Simulation summary

rev-vdW-DF2 on r²SCAN+rVV10 geometries predicts that individual In atom on a free-standing 1H-MoTe₂ membrane with a single-atom Mo vacancy (remark: not checked against measurements; a trap on the path costs more to leave; assumes that the spin changes freely; leaving the opening costs more) has a barrier to pass through the sheet from where it lands of 0.37 eV.

HSE06+rVV10 on r²SCAN+rVV10 geometries gives one Cu adatom on freestanding monolayer h-BN with a single V_B, in-plane lattice expanded by 2% biaxially (remark: not checked against measurements; leaving the opening costs more) a barrier to pass through the sheet from where it lands of 0.64 eV.

HSE06+rVV10 on r²SCAN+rVV10 geometries predicts that one Cr atom on suspended graphene with a tetravacancy of one C and its three nearest neighbours, mono-H-terminated at all 6 rim atoms (remark: not checked against measurements; a lower path may be missing; may not be converged; leaving the opening costs more) has a barrier to pass through the sheet from where it lands of 0.35 eV.

RPBE on r²SCAN+rVV10 geometries gives single Sb atom on S-deficient freestanding monolayer 1H-WS₂, one S atom removed from the top surface (remark: not checked against measurements) a barrier to pass through the sheet from where it lands (from above) of 7.88 eV and a barrier to pass through the sheet from where it lands (from below) of 5.72 eV.

RPBE on r²SCAN+rVV10 geometries predicts that one Cd atom on free-standing monolayer 1H-WSe2 with one Se vacancy in the upper face (remark: not checked against measurements) has a barrier to pass through the sheet from where it lands (from above) of 5.18 eV and a barrier to pass through the sheet from where it lands (from below) of 5.89 eV.

HSE06+rVV10 on r²SCAN+rVV10 geometries predicts that one Bi atom on free-standing pristine monolayer 1T-PtSe2 (remark: not checked against measurements) has a barrier to pass through the sheet from where it lands of 2.86 eV.

rev-vdW-DF2 on r²SCAN+rVV10 geometries predicts that isolated Zn atom on suspended pristine single-layer h-BN (remark: not checked against measurements) has a barrier to pass through the sheet from where it lands of 7.97 eV.

HSE06+rVV10 on r²SCAN+rVV10 geometries gives single Pd atom on freestanding graphene with an alternating N/O-substituted divacancy of 4 rim atoms (remark: not checked against measurements; may not be converged; a trap on the path costs more to leave; leaving the opening costs more) a barrier to pass through the sheet from where it lands of 0.05 eV.